{"compound": "an interstitial O2 molecule in amorphous InGaZnO4 of low density (4.75 g/cm³)", "system": "mean over sites beside voids", "method": "r2SCAN meta-GGA", "remark": "a learned potential made the glass; not checked against measurements, and a related check on crystals missed", "trap depth Ec − Et (0/2-) [eV]": 0.10, "trap depth Ec − Et (0/-) [eV]": 0.34, "trap depth Ec − Et (-/2-) [eV]": -0.13}
{"compound": "Ga on B's site beside an adatom of H in free-standing monolayer h-BN", "method": "dielectric-dependent range-separated hybrid r²SCAN", "remark": "the conduction band edge is a weakly bound state; such values missed their lab check", "trap depth Ec − Et (+/0) [eV]": 5.52, "trap depth Ec − Et (0/-) [eV]": 3.86}